First-principles data

a photovoltaic cell's simulation (drift-diffusion, with HSE06's gap and AMSET on r²SCAN's bands) run on HgCdGeSiP4 (I-4), light: lamp, lifetime: 1, gap: HSE06, bands: semilocal finished: η_cell under lamp irradiation = 23.9 %, open-circuit voltage under lamp illumination = 0.77 V, short-circuit photocurrent normalised to incident optical power from the lamp = 404 mA/W, fill factor under lamp illumination = 77 %
a photovoltaic cell's simulation (drift-diffusion, with HSE06's gap and AMSET on r²SCAN's bands) run on Cu2CdGeSe2S2 (C2) finished: η_cell under lamp irradiation = 11.1 %, fill factor under lamp illumination = 65 %, short-circuit photocurrent normalised to incident optical power from the lamp = 455 mA/W, open-circuit voltage under lamp illumination = 0.38 V